Calculated properties

r2SCAN predicts that a (10-10)-oriented Ti5Si3N surface in P6_3/mcm has a workfunction of 4.5 eV. r2SCAN predicts that a (100)-oriented HfTa5Nb6 surface in Immm has a workfunction of 4.6 eV. When Zr (P63/mmc) is measured, the work function is 4 eV (polycrystal, preferred literature value). r2SCAN gives the (10-13) surface of α-Zr in P63/mmc a workfunction of 3.5 eV. r2SCAN predicts that the (111) surface of Fe5B6 in Cmmm has a workfunction of 5.0 eV.